Simulation summary

1. TaON (100) (P2_1/c)/BiGaO3 (100) (Pcca) heterojunction, fit 2: r2SCAN+rVV10 with HSE06 band edges ΔEv (TaON relative to BiGaO3) 0.317 eV, ΔEc (TaON relative to BiGaO3) 0.454 eV
2. NaCl (100) (Fm-3m)/CuAlS2 (110) (I-42d) heterojunction: r2SCAN+rVV10 with HSE06 band edges ΔEv (NaCl relative to CuAlS2) -3.24 eV, ΔEc (NaCl relative to CuAlS2) 0.309 eV
3. P42/mnm TiO2(101) on R-3c LaAlO3(0001), fit 3: r2SCAN+rVV10 with HSE06 band edges ΔEv (TiO2 relative to LaAlO3) 0.685 eV, ΔEc (TiO2 relative to LaAlO3) -1.18 eV
4. Zn3Mo2O9 (101) (P2_1/m)/ScTaO4 (11-1) (P2/c) heterojunction: r2SCAN+rVV10 with HSE06 band edges ΔEv (Zn3Mo2O9 relative to ScTaO4) 0.732 eV, ΔEc (Zn3Mo2O9 relative to ScTaO4) -0.656 eV
5. Pca21 Bi2MoO6(100) on Cmce Bi2TeO6(010), fit 2: r2SCAN+rVV10 with HSE06 band edges ΔEv (Bi2MoO6 relative to Bi2TeO6) 0.314 eV, ΔEc (Bi2MoO6 relative to Bi2TeO6) 0.394 eV
6. Fm-3m NaBr(110) on I41/amd HfSiO4(100): r2SCAN+rVV10 with HSE06 band edges ΔEv (NaBr relative to HfSiO4) 1.09 eV, ΔEc (NaBr relative to HfSiO4) -0.866 eV
7. Li2O (111) (Fm-3m)/YOF (0001) (R-3m) heterojunction: r2SCAN+rVV10 with HSE06 band edges ΔEv (Li2O relative to YOF) 2.41 eV, ΔEc (Li2O relative to YOF) 2.42 eV
8. MoSe2 (0001) (P6_3/mmc)/CdZnTe2 (100) (P-4m2) [zincblende (110)] heterojunction: r2SCAN+rVV10 with HSE06 band edges ΔEv (MoSe2 relative to CdZnTe2) -0.0312 eV, ΔEc (MoSe2 relative to CdZnTe2) -0.159 eV
9. P-3m1 MgCl2(0001) on F-43m BeSe(110): r2SCAN+rVV10 with HSE06 band edges ΔEv (MgCl2 relative to BeSe) -2.57 eV, ΔEc (MgCl2 relative to BeSe) 1.09 eV
10. LiCl (100) (Fm-3m)/Rb2TeCl6 (111) (Fm-3m) heterojunction, fit 2: r2SCAN+rVV10 with HSE06 band edges ΔEv (LiCl relative to Rb2TeCl6) -1.04 eV, ΔEc (LiCl relative to Rb2TeCl6) 3.77 eV
11. PbS (100) (Fm-3m)/InAs (100) (F-43m) heterojunction: r2SCAN+rVV10 with HSE06 band edges ΔEv (PbS relative to InAs) -0.254 eV, ΔEc (PbS relative to InAs) -0.102 eV
12. CaO (100) (Fm-3m)/AlF3 (01-12) (R-3c) heterojunction: r2SCAN+rVV10 with HSE06 band edges ΔEv (CaO relative to AlF3) 8.18 eV, ΔEc (CaO relative to AlF3) 2.75 eV
13. Fm-3m LiBr(100) on Pnma Sb2S3(100): r2SCAN+rVV10 with HSE06 band edges ΔEv (LiBr relative to Sb2S3) -1.13 eV, ΔEc (LiBr relative to Sb2S3) 3.22 eV
14. ZnAl2S4 (100) (Fd-3m)/CdS (11-20) (P6_3mc) heterojunction: r2SCAN+rVV10 with HSE06 band edges ΔEv (ZnAl2S4 relative to CdS) -0.483 eV, ΔEc (ZnAl2S4 relative to CdS) 0.738 eV
15. Amm2 KNbO3(010) on Pm-3m SrZrO3(110), fit 2: r2SCAN+rVV10 with HSE06 band edges ΔEv (KNbO3 relative to SrZrO3) -0.0690 eV, ΔEc (KNbO3 relative to SrZrO3) -1.63 eV
16. I-42d SiO2(110) on F-43m ZnS(110): r2SCAN+rVV10 with HSE06 band edges ΔEv (SiO2 relative to ZnS) -2.78 eV, ΔEc (SiO2 relative to ZnS) 1.64 eV; vs observed: the interface of SiO2 with ZnS: valence band offset = 2.8 eV (ZnS's edge is the higher, (111) face)